First-principles data

perovskite LaZrO2N by DFT-r2SCAN => lattice contribution to the thermal conductivity along a at 300 K (Boltzmann transport, r2SCAN functional) 3.08 W/m·K, lattice thermal conductivity along the b axis at 300 K (BTE, r2SCAN) 4.19 W/m·K, lattice thermal conductivity κL in the c direction at 300 K from the phonon BTE with the r2SCAN functional 3.46 W/m·K, thermal-conductivity-weighted median phonon mean free path at 300 K from r2SCAN BTE calculations 25.5 nm, average lattice thermal conductivity κL at 300 K without isotope scattering (Boltzmann transport equation, r2SCAN) 3.59 W/m·K, fractional four-phonon contribution to the inverse lifetime of heat-carrying phonons at 300 K from Boltzmann transport theory at the r2SCAN level 10.6 %
GaAl2N3 (Cm) by Boltzmann equation in the hybrid HSE06 => ratio of coherences' conductivity κC to total lattice thermal conductivity at 300 K (Boltzmann equation, HSE06) 0.10 %, lattice thermal conductivity anisotropy ratio κ_max/κ_min at 300 K (BTE, HSE06) 1.48, smallest eigenvalue of κ_lat (HSE06, phonon BTE, T = 300 K) 104.53 W/m·K, avg. phonon linewidth/frequency (300 K, BTE, HSE06) 0.27 %, average lattice thermal conductivity at 300 K from the Boltzmann transport equation (HSE06) 129.11 W/m·K, HSE06 mean lattice thermal conductivity κ_lat at 300 K including boundary scattering in 50 nm grains 24.5 W/m·K